Crystal & Space group & Functional & Electrons per atom (filled shells, Zn 3d) & Band centre from the valence band top (filled shells, Zn 3d) [eV] & Electrons per atom (filled shells, Ge 4s) & Band centre from the valence band top (filled shells, Ge 4s) [eV] & Electrons per atom (filled shells, Ge 4p) & Electrons per atom (filled shells, Sb 5s) \\
\hline
chalcopyrite GeSb2Zn & I-42d & r²SCAN+rVV10 & 10 & -7.49 & 1.4 & -9.51 & 2.6 & 1.7 \\